Calculated properties

Formula  System  Theory  Remark  Result
Rh(C2H4) adsorbed on the Rh(211) surface  -  rev-vdW-DF2  -  net QTAIM charge on the adsorbate 0.06 e; Δφ on adsorption at 1.07 nm² per adsorbate -0.36 eV; highest unscaled harmonic adsorbate frequency ω_max 3110 cm-1
MoCl5 on amorphous SiO2 with 4.1 OH/nm²  molecular adsorbate, areal density 0.69 nm⁻²  r2SCAN+rVV10  one small patch, and a learned potential made the glass; the surface is metastable, as it has a lower form  net atoms-in-molecules (Bader) charge on the adsorbate -0.04 e; adsorption-induced vacuum level shift 0.16 eV; modulus of the adsorbate's Hirshfeld-projected spin magnetic moment 0.97 μ_B
NH2 adsorbed on a free monolayer of MoS2  coverage 0.72 per nm², intact  r2SCAN+rVV10  -  net atoms-in-molecules (Bader) charge on the adsorbate -0.02 e; adsorption-induced vacuum level shift -0.16 eV; modulus of the adsorbate's Hirshfeld-projected spin magnetic moment 0.91 μ_B
N(CH3)2 adsorbed on Si-terminated tetragonal MoSi2(112) precovered with 2.4 N(CH3)2 per nm²  cell cross-section 1.24 nm^2  rev-vdW-DF2  -  net QTAIM charge on the adsorbate -0.76 e; adsorption-induced work function change -0.09 eV; highest unscaled harmonic adsorbate frequency ω_max 2996 cm-1
trisilylamine adsorbed on bare InP(110)  molecular adsorbate, areal density 0.68 nm⁻²  r2SCAN+rVV10  -  net atoms-in-molecules (Bader) charge on the adsorbate 0.02 e; adsorption-induced vacuum level shift -0.41 eV
NH2 adsorbed on Ru(0001) precovered with 2.5 acac per nm²  1.59 nm² cell, acac: acetylacetonate  rev-vdW-DF2  -  net QTAIM charge on the adsorbate -0.35 e; adsorption-induced work function change -0.32 eV; highest unscaled harmonic adsorbate frequency ω_max 3361 cm-1
TiI4 on Ir(111) bearing a (2×2) quarter layer of O at fcc sites  molecular adsorbate, areal density 0.98 nm⁻²  r2SCAN+rVV10  at best metastable, as a reacted form is lower in r2SCAN+rVV10; a bond of the surface opens  net atoms-in-molecules (Bader) charge on the adsorbate 0.97 e; work function change upon adsorption -0.19 eV
cyclo[CH(SiH)CHCHCHCH] on the (111) face of C54 TiSi2, Si-terminated  -  rev-vdW-DF2  -  net QTAIM charge on the adsorbate -0.09 e; Δφ on adsorption at 1.36 nm² per adsorbate -0.35 eV; highest unscaled harmonic adsorbate frequency ω_max 3134 cm-1
EtOH adsorbed on hydroxylated monoclinic HfO2(-111), with 2.3 terminal OH, 2.3 bridging OH and 2.3 H2O per nm²  molecular adsorbate, areal density 0.76 nm⁻²  r2SCAN+rVV10  -  net atoms-in-molecules (Bader) charge on the adsorbate 0.04 e; adsorption-induced vacuum level shift -0.49 eV
CH3CCHC(CH2)O adsorbed on the Mo(110) surface  -  rev-vdW-DF2  -  net QTAIM charge on the adsorbate -1.73 e; Δφ on adsorption at 1.12 nm² per adsorbate -0.62 eV; highest unscaled harmonic adsorbate frequency ω_max 3057 cm-1
Hf(NMe2)4 adsorbed on amorphous InGaZnO4 with 6.9 OH per nm²  coverage 0.86 per nm², intact  r2SCAN+rVV10  one small patch, and a learned potential made the glass; the surface is metastable, as it has a lower form  net atoms-in-molecules (Bader) charge on the adsorbate 0.18 e; adsorption-induced vacuum level shift -0.36 eV
BC* on Si-terminated t-WSi2(112)  -  rev-vdW-DF2  -  net QTAIM charge on the adsorbate -2.20 e; Δφ on adsorption at 1.24 nm² per adsorbate 0.01 eV; highest unscaled harmonic adsorbate frequency ω_max 1207 cm-1
SiN on Al-terminated γ-TiAl(110)  -  rev-vdW-DF2  -  net QTAIM charge on the adsorbate -2.65 e; Δφ on adsorption at 1.37 nm² per adsorbate 0.09 eV; highest unscaled harmonic adsorbate frequency ω_max 523 cm-1
TaF adsorbed on the (110) facet of Al3Ta with Al as the terminating layer  -  rev-vdW-DF2  -  net QTAIM charge on the adsorbate -0.79 e; Δφ on adsorption at 1.4 nm² per adsorbate 0.45 eV; highest unscaled harmonic adsorbate frequency ω_max 629 cm-1
HNMe2 adsorbed on bare RuAl(110)  molecular adsorbate, areal density 1.00 nm⁻²  r2SCAN+rVV10  -  net atoms-in-molecules (Bader) charge on the adsorbate 0.08 e; work function change upon adsorption -0.98 eV
atomic Ni adsorbed on Al/Ni-terminated NiAl(110) precovered with 7.5 AlCl per nm²  cell cross-section 0.94 nm^2  rev-vdW-DF2  -  net QTAIM charge on the adsorbate -1.64 e; adsorption-induced work function change 0.19 eV; highest unscaled harmonic adsorbate frequency ω_max 202 cm-1